Computed values

Formula; Symmetry; Case; Functional; Enthalpy relative to the P3121 phase [meV/atom]
SiO2 (silica); I41/amd; P = 9 GPa; CHGNet 0.3.0 (machine-learned potential); 55.48